Compound, Space group, Functional, Lowest optical phonon at the zone centre (negative if imaginary) [cm⁻¹]
Ca2SnTe3, P-3m1, HSE, 51.74
PbRhSrBa, "R3m, No. 160", PET-OMat-S (machine-learned potential), 48.64
Ag2Rh4HfSi, "P4/mmm, No. 123", MACE-MPA-0 (machine-learned potential), 82.76
PtCuRuTa, "Pmmm, No. 47", BEEF-vdW, 95.37
CsScTe2, P63/mmc, GGA-PBEsol, 31.87
TiBi2CaO6, "R3, No. 146", SevenNet-0 (machine-learned potential), 79.06
Pt4Pd, "C2/m, No. 12", EAM (force field), 78.81
Al10WNb, "P312, No. 149", HSE, 130.4
Cd4SeSTe2, "Aem2, No. 39", r²SCAN, 30.91
Ni6Pt5PdRu2Mn2, "Fmm2, No. 42", PET-OMat-S (machine-learned potential), 60.27
BaBiCuS3, Cmcm, MACE-MPA-0 (machine-learned potential), 30.62
Sn2LaTaO6, R-3, GGA-PBEsol, 36.59